Simulation summary

Task: estimate the r²SCAN result for Cu2Ti3Zn in P2/m.
Answer: formation energy -0.15 eV/atom